Calculations on NiGaF6 (space group R-3) with HSE06 yield a calculated VBM–CBM gap of 1.94 eV.
Calculations on the (110) surface of Ta3Mo (space group Imma) (7.9 Å film) with HSE06 (remark: doubtful: it includes the strain energy of another functional's geometry) yield a surface energy of 3.06 J/m^2.
Calculations on the point defect Zn$_{\mathrm{Ga}}$ in intermetallic Zr$_4$GaAl (space group P4/mcc) (1 of 4 replaced) with PET-MAD-S 1.6 (machine-learned potential) yield a substitution energy of 0.94 eV.
Calculations on HfZrS$_2$Se$_2$ (space group C2/m) with optB88-vdW yield an average electron effective mass of 0.58 m_e.
With r²SCAN, we obtain for the (110) intermetallic TaPd$_2$Cu surface (space group P4/mmm) (8.0-Å-thick slab) a work function of 4.51 eV.
With r2SCAN+D3(BJ), we obtain for TiWMo2Se4Te4 (space group Cm) a formation enthalpy of -0.53 eV per atom.
Calculations on intermetallic Ag$_3$Cu$_7$ (space group P4mm) with MEAM (force field) (remark: without LO-TO splitting) yield a highest Γ-point phonon frequency of 226 cm-1.
Calculations on the strontium copper gallium silicide SrCuGaSi$_2$ (space group I-4m2) with HSEsol yield a calculated VBM–CBM gap of 0.00 eV.
Calculations on L12 NbRu$_3$ (space group Pm-3m) with PBEsol yield a mean density of states in a window of roughly ±0.4 eV centred on E$_F$ of 1.091 states/eV per atom.
Calculations on the (010) La$_2$Mn$_2$CGe$_2$ surface (space group C2/m) (6.1-Å-thick slab) with PBEsol yield an average nearest-neighbor distance of 2.200 Å, an extent of the slab's atomic coordinates along the surface normal of 4.029 Å and a min. internuclear distance of 1.791 Å.
With PBEsol, we obtain for a neutral Mg-on-Sr antisite in SrMg5Bi4 (space group P-3m1) (40-atom cell, from the pure elements) a ΔE$_f$ of 2.10 eV.
With r2SCAN+SOC, we obtain for the (100) intermetallic Ti$_4$VIr$_3$ surface (space group I4/mmm) (4.3-Å-thick slab) (remark: doubtful) a surface energy of 2.10 J/m^2.